{"compound": "Mo3Si", "space_group": "Pm-3n", "system": "(100) surface, outer planes as cut: Mo/Mo2Si/Mo/Mo2Si at depths of 0.0/1.2/2.4/3.7 Å", "method": "r2SCAN+rVV10//rev-vdW-DF2", "remark": "not checked against measurements", "work function [eV]": 4.05}
{"compound": "monoclinic hafnium dioxide", "system": "substitutional Si impurity at the Hf site next to a native O interstitial, charge +1, spin 1/2, about C1 symmetry, nucleus: Hf with 7 O at 2.05 to 2.21 Å, 2.98 Å from the atom with the most spin", "method": "HSE06", "remark": "the isotropic part lacks core polarization", "principal component of A(¹⁷⁷Hf) with the smallest absolute value [MHz]": 5.51, "principal component of A(¹⁷⁷Hf) with the second-largest magnitude [MHz]": 5.85, "principal component of A(¹⁷⁷Hf) with the largest absolute value [MHz]": 10.8}
{"compound": "zinc-blende aluminium antimonide", "system": "substitutional Cr impurity at the Al site", "method": "HSE06", "remark": "a charge may not be stable; this method missed its lab check", "most positive stable charge state [e]": 1}
{"compound": "the gas-phase dissociative ionization e⁻ + MnF2 → MnF⁺ + F + 2 e⁻", "method": "PBE0-D3(BJ)//ωB97X-D3(BJ)", "remark": "not checked against measurements", "thermochemical onset at 0 K [eV]": 13.47}